Calculated properties

CrPt₆Au [P4/mmm], Ga_{Au} defect, site fraction 1/4; r²SCAN; lattice constant a: 3.916 Å; lattice parameter c: 7.920 Å; mean dopant–neighbour distance over the 12 closest atoms: 2.781 Å; ΔV_atom/V_atom: -0.627 %
ScAuZnIn [F4̄3m]; PET-OMat-S (machine-learned potential); lowest q = 0 optical phonon frequency ν_opt (minus sign if imaginary): 92.50 cm^-1
alpha-BaZrP₂O₈ [C2/m]; r2SCAN+rVV10; calculated largest gap near EF: 5.000 eV; calculated HOMO-LUMO gap: 5.000 eV
CaPtGe [P6̄2m]; GGA-PBEsol (remark: without LO-TO splitting); highest Γ-point phonon frequency: 255 cm^-1